When the band of the symmetric C-H stretch of CH3 bonded to Si (3 modes per cell) at the reacting site before the step O-SiMe3* + AlMe3 → O-AlMe2* + SiMe4 (earlier: SiMe3(NMe2) binds at O-H and loses NMe2 as HNMe2) on (101) surface of α-cristobalite SiO2 with 4.9 Q³ silanols/nm² (1.6 nm² cell) is calculated with DFT (PBEsol), the mean length of the stretching bonds is 1.104 Å.